formula	symmetry	functional	average DOS within approximately ±0.4 eV of the Fermi level [states/eV per atom]
NiSeS	P2₁3, #198	optB86b-vdW	0.686